Simulation summary

rev-vdW-DF2 gives SiI3N(CH3)2 adsorbed on Si-terminated ZrSi2(021) (axes c < a < b) (remark: some starts fell apart, so it may be short-lived) a shortest I–Zr bond length between adsorbate and surface of 3.28 Å, a C–N bond distance in the adsorbate of 1.47 Å, a N–Si bond distance in the adsorbate of 1.74 Å and a maximum Si-I bond length within the adsorbate of 2.55 Å.